First-principles data

formula	space group	method	result
tetragonal NaInO	P4/mmm	DFT-PBEsol	V/N 16.6 Å3/atom
monoclinic Sn<sub>4</sub>Cu<sub>3</sub>Au<sub>4</sub>Pd	C2/m	PET-OMAD-S (machine-learned potential)	E<sub>form</sub> -0.18 eV per atom